Simulation summary

At the r2SCAN level, Hf2Zn3Al3 (Pmmm) shows an atomic volume of 16.2 Å³/atom.